| compound | space group | system | observed | method | remark | result |
|---|---|---|---|---|---|---|
| Cd2 S1 Se1 | P-4m2 | P_Se center, 1 in 8 | - | r²SCAN | - | lattice constant a 4.230 Å; lattice constant c 6.002 Å; mean distance from the doped site to its 4 nearest neighbours 2.501 Å; change in volume per atom -0.810 % |
| Nb1 W1 (010) | Cmmm | 15.9 Å film | - | r²SCAN | - | density of states within about 0.2 eV of the Fermi level 0.771 states/eV per atom |
| Al2 I2 P2 Zn1 | Fmm2 | free-standing 2D crystal, 2 layers | - | HSE | doubtful | electron affinity 3.65 eV |
| NiFe | C2 | - | NiFe (tetrataenite, P4/mmm): density 8.28 g/cm³ | GGA-PBEsol | - | lattice constant a 4.301 Å; lattice constant b 7.499 Å; lattice constant c 4.296 Å; density 8.787 g/cm³; mean distance to the nearest neighbour 2.453 Å; β of the conventional cell 110.4 ° |
| InAl5 | C2/m | (010) surface, 4.5 Å film | - | GGA-PBE | - | work function 4.32 eV |
| GaAlWO6 | P-421m | (100) surface, 9.2 Å film | - | PBE0@PBE | - | calculated smallest direct gap 4.021 eV |
| Co4 Ge3 Si1 | R3 | - | - | GGA-PBE | - | lattice constant a 6.512 Å; lattice constant c 7.904 Å |
| O2 Sn1 (0001) | P3_121 | 6.3 Å film | - | GGA-PBEsol | - | mean distance to the nearest neighbour 1.978 Å; distance between the film's outermost nuclei 3.168 Å; shortest distance between two atoms 1.929 Å |
| Ag2 Li1 (0001) | P-3m1 | 20.4 Å film | - | GGA-PBE | - | density of states within about 0.2 eV of the Fermi level 0.287 states/eV per atom |
| AgSi4 | Fmmm | - | - | vdW-DF-cx | - | density of states at the Fermi level 0.289 states/eV per atom |
| Bi3 S2 Sb1 Te4 (010) | Cm | 4.2 Å film | - | LDA | - | ionization potential 4.90 eV |
| Ni3 Pd1 Pt4 Si8 | Pm | - | - | GGA-PBEsol | - | calculated band gap 0.00 eV |
| Ba1 O6 Sr1 Zr2 | Cmcm | - | - | r²SCAN | - | volume 14.4 Å³ per atom |
| S3 Ta1 Te1 W1 | P3m1 | Sb_Ta center, 1 in 4 | - | r2SCAN+D3(BJ) | - | density of states within about 0.4 eV of the Fermi level 0.266 states/eV per atom |
| C1 La1 Lu1 O1 (11-20) | R3m | 7.1 Å film | - | GGA-PBEsol | - | surface energy 1.35 J/m² |
| Si5C2Ge3 | C2 | Bi substituting for Ge (site 1 of 2), 1 in 9 | - | LAK | doubtful: it includes the strain energy of another functional's geometry | substitution energy 2.49 eV |
| HfZr2S6 | P-3m1 | Bi substituting for Hf, 1 in 4 | - | GGA-PBEsol | doubtful | net spin moment of the cell 0.000 μB; largest spin moment on one atom 0.000 μB |
| Ga1 In4 Sb5 (100) | Imm2 | 4.6 Å film | - | PW91 | - | ionization potential 4.71 eV |
| Cd1 Hg4 Te6 Zn1 | C2 | - | - | GGA-PBE | - | energy of formation -0.20 eV per atom |
| CoNiAs2 | Pnnm | (001) surface, 9.1 Å film | - | GGA-PBE | - | work function 4.97 eV |
| Al5P3As2 | Imm2 | (100) surface, 7.9 Å film | - | RPBE | - | electron affinity 4.20 eV |
| molybdite (MoO3) | - | free-standing 2D crystal, 2 layers | MoO3 (Pnma): ionisation energy 9.5 eV | LDA | - | ionization potential 8.70 eV |
| As1 Ga2 P1 | C2 | C_P center (site 3 of 3), 1 in 9 | - | GGA-PBE | - | substitution energy 2.70 eV |
| Na1 Sb1 | P2_1/c | V_Sb^0 center (site 2 of 2), 32-atom cell | - | r²SCAN | - | mean outward shift of the defect site's first shell of neighbours -0.059 Å; largest shift of a host atom 0.348 Å |
| L21 VMn2Al | - | Zn_Al center, 1 in 8 | - | GGA-PBEsol | doubtful | substitution energy 1.17 eV |
| Cu1 S2 Zn1 | P-4m2 | - | - | GGA-PBE | - | lattice constant a 3.738 Å; lattice constant c 5.446 Å |
| Ag1 Al3 Cu1 (11-20) | P3m1 | 8.4 Å film | - | GGA-PBE | doubtful: it includes the strain energy of another functional's geometry | surface energy 0.73 J/m² |
| In1 N2 Sc1 (001) | I4_1/amd | 6.8 Å film | - | LDA | - | electron affinity 4.01 eV |
| C2 Ge1 Si9 | P1 | V_Si^0 center (site 9 of 9), 24-atom cell, from the pure elements | - | PET-MAD-S 1.6 (machine-learned potential) | - | defect formation energy 2.42 eV |
| Al2 In1 Sb3 | Imm2 | - | - | r²SCAN | - | lattice constant a 4.457 Å; lattice constant b 13.36 Å; lattice constant c 6.303 Å; density 4.726 g/cm³; mean distance to the nearest neighbour 2.697 Å; shortest distance between two atoms 2.672 Å |
| Ni3 O8 Zn2 | P6_3mc | V_Zn^0 center (4-fold site), 26-atom cell, from the pure elements | - | r²SCAN | - | defect formation energy 5.52 eV |
| ilmenite NaSbO3 | R-3 | neutral Na vacancy, 40-atom cell | undoped NaSbO3 (ilmenite, R-3): band gap 3.6 eV | HSE | - | calculated widest gap near the Fermi level 4.051 eV; calculated gap between filled and empty levels 0.000 eV; net spin moment of the cell 1 μB; largest spin moment on one atom 0.152 μB |